First-principles data

When Zn24Cr7UN32 in Cm is calculated with HSE06, the calculated bandgap energy is 2.1 eV.
When BiHf8Zr7O32 in P1, No. 1 is calculated with HSE06, the calculated bandgap energy is 1.5 eV.